Computed values

* Au3MgPd3 (space group No. 176), (10-10) slab, 12.8 Å film: r²SCAN+D3(BJ)-ATM density of states within about 0.2 eV of the Fermi level 0.275 states/eV per atom